Calculated properties

| Compound | System | Method | Remark | Result |
|---|---|---|---|---|
| low-density a-InGaZnO4 model with ρ = 5.53 g·cm⁻³ | O atom (neighbours Ga at 1.81 Å (which has 4 O), Zn at 1.90 Å (4 O), Zn at 1.93 Å (4 O); 3.65 Å from the defect) at an O vacancy holding one H (charge 0; as H on metal; the missing O was bonded to 1 In, 2 Ga and 1 Zn; nearest metals Ga at 1.8 Å, In at 2.5 Å, Ga at 2.6 Å, Zn at 2.6 Å and Zn at 3.3 Å) | HSE06 on r2SCAN geometries | a learned potential made the glass; it may ionize in a larger cell; this form is never the stable one in HSE06 | net s spin on the atom (in its PAW sphere) 0.007 electrons; net p spin on the atom (in its PAW sphere) 0.050 electrons |
| a-In–Ga–Zn–O with cation ratio In:Ga:Zn = 1:2:1 | Zn atom (neighbours O at 1.89, 1.90, 1.93 and 2.10 Å; nearest metal Ga at 3.06 Å; 4.76 Å from the defect) at an O vacancy (charge +1; the missing O was bonded to 1 In, 1 Ga and 1 Zn; nearest metals In at 1.9 Å, Zn at 2.0 Å, Ga at 2.6 Å, Ga at 3.7 Å and Ga at 3.9 Å) | HSE06 on r2SCAN geometries | a learned potential made the glass; this form is never the stable one in HSE06 | net s spin on the atom (in its PAW sphere) 0.001 electrons; net p spin on the atom (in its PAW sphere) 0.001 electrons; net d spin on the atom (in its PAW sphere) 0.002 electrons |
| Ga2O3 in the amorphous phase | O atom (neighbours Ga at 1.85 Å (which has 4 O), Ga at 1.88 Å (4 O), Ga at 2.08 Å (5 O); 2.62 Å from the defect) at an O vacancy holding one H (charge 0; as H on metal; the missing O was bonded to 3 Ga; nearest metals Ga at 1.7 Å, Ga at 1.8 Å, Ga at 2.1 Å, Ga at 3.4 Å and Ga at 3.4 Å) | HSE06 on r2SCAN geometries | a learned potential made the glass; this form is never the stable one in HSE06 | net s spin on the atom (in its PAW sphere) 0.003 electrons; net p spin on the atom (in its PAW sphere) 0.027 electrons |
| a-In–Ga–Zn–O with cation ratio In:Ga:Zn = 1:4:1 | H atom (neighbours Zn at 1.77 Å (which has 5 O); nearest O at 2.33 and 2.33 Å; H at 2.25 Å) with the most spin in its sphere at an O vacancy holding two H (charge +1; as two H on metals; the missing O was bonded to 3 Ga and 1 Zn; nearest metals Ga at 1.8 Å, Ga at 2.0 Å, Ga at 2.4 Å, Zn at 2.5 Å and Ga at 3.5 Å) | r²SCAN | a learned potential made the glass; the structure isn't a minimum in HSE06; this form is never the stable one in HSE06 | net s spin on the atom (in its PAW sphere) 0.277 electrons |
| a-InZnO (In:Zn = 5:1) | O atom (neighbours In at 2.07 Å (which has 3 O), In at 2.16 Å (6 O), In at 2.28 Å (6 O), In at 2.36 Å (6 O); 3.08 Å from the defect) at an O vacancy (charge +1; the missing O was bonded to 3 In; nearest metals In at 1.8 Å, In at 2.0 Å, In at 2.2 Å, In at 3.6 Å and In at 3.6 Å) | LAK on r2SCAN geometries | a learned potential made the glass; this form is never the stable one in HSE06 | net s spin on the atom (in its PAW sphere) 0.003 electrons; net p spin on the atom (in its PAW sphere) 0.064 electrons |
| amorphous In-Ga-Zn oxide (In:Ga:Zn = 4:2:3) | Zn atom (neighbours O at 1.88, 1.90 and 1.98 Å; H at 1.75 Å; nearest metal Ga at 2.98 Å; 1.75 Å from the defect) at an O vacancy holding one H (charge 0; as H on metal; the missing O was bonded to 2 In and 1 Zn; nearest metals In at 1.8 Å, Zn at 2.0 Å, In at 2.2 Å, In at 3.5 Å and Ga at 3.5 Å) | LAK on r2SCAN geometries | a learned potential made the glass; it may ionize in a larger cell; this form is never the stable one in HSE06 | net s spin on the atom (in its PAW sphere) 0.006 electrons; net p spin on the atom (in its PAW sphere) 0.024 electrons; net d spin on the atom (in its PAW sphere) 0.019 electrons |
| amorphous In-Ga-Zn oxide (In:Ga:Zn = 1:1:2) | O atom (neighbours Ga at 1.87 Å (which has 3 O), Zn at 1.97 Å (4 O), In at 2.16 Å (5 O), Zn at 2.32 Å (5 O); 3.04 Å from the defect) at an O vacancy (charge +1; the missing O was bonded to 2 Ga and 1 Zn; nearest metals Ga at 1.6 Å, Ga at 2.0 Å, Zn at 2.3 Å, Zn at 3.5 Å and Ga at 3.6 Å) | r²SCAN | a learned potential made the glass; this form is never the stable one in HSE06 | net s spin on the atom (in its PAW sphere) 0.005 electrons; net p spin on the atom (in its PAW sphere) 0.066 electrons |
| a-GaZnO (Ga:Zn = 1:1) | H atom (neighbours Zn at 1.73 Å (which has 4 O), Zn at 2.00 Å (4 O); nearest O at 2.56 and 2.62 Å) with the most spin in its sphere at interstitial H (charge 0; as H on metal; nearest metals Zn at 1.7 Å, Zn at 2.0 Å, Ga at 3.0 Å, Ga at 3.1 Å and Ga at 3.1 Å) | LAK on r2SCAN geometries | a learned potential made the glass; this form is never the stable one in HSE06 | net s spin on the atom (in its PAW sphere) 0.198 electrons |